## Si(110), with one H on each top Si atom, etch step (*Si)(*SiH)2SiH + F2(g) → (*Si)(*SiH)SiHF + *SiHF (F2 breaking the Si-Si chain bond), 1.25 nm² cell
HSE06-D3(BJ)//r2SCAN+rVV10 results
remark: its k-points omit Γ, so the gap may be too wide; the molecule's second half may instead land elsewhere or escape
theoretical electronic gap of the thin slab model with surface-bound products, counting surface states: 2.48 eV

## (101) surface of α-cristobalite SiO2 with 4.9 Q³ silanols per nm², reaction O-Zr(NEtMe)3* + H2S → O-Zr(NEtMe)2(SH)* + HNEtMe (co-reactant's ligand exchange; following O-H* + Zr(NEtMe)4 → O-Zr(NEtMe)3* + HNEtMe; the grafted Zr is bonded to one O and one OH of the surface), simulation cell of area 1.63 nm²
HSE06-D3(BJ)//r2SCAN+rVV10 results
theoretical thin-slab band gap including surface states before the reaction: 4.36 eV
position of the slab's highest filled level on the vacuum scale prior to the reaction step: -5.38 eV
slab LUMO energy relative to vacuum before the reaction step: -1.03 eV
theoretical final-state band gap Eg of the thin slab (with surface states, without any gas-phase product): 4.51 eV
position of the slab's highest filled level on the vacuum scale following the reaction and release of any volatile product: -6.06 eV
post-reaction slab LUMO (vs. vacuum, any volatile product removed): -1.55 eV

## Ge(100)-(2×1), with one H on each dimer atom, etch step (*Ge)2(*GeH)GeCl + H2O(g) → (*Ge)2GeCl(OH) + *GeH2 (H2O breaking the Ge-Ge dimer bond), 1.28 nm² cell
HSE06-D3(BJ)//r2SCAN+rVV10 results
remark: its k-points omit Γ, so the gap may be too wide
theoretical band gap of the thin slab before the reaction step, including surface states: 1.75 eV
vacuum-referenced highest occupied eigenvalue of the slab prior to the step: -5.42 eV
lowest unoccupied level of the slab relative to the vacuum level before reaction: -3.67 eV
theoretical band gap of the thin slab at the transition state, including surface states: 1.74 eV
theoretical electronic gap of the thin slab model with surface-bound products, counting surface states: 1.85 eV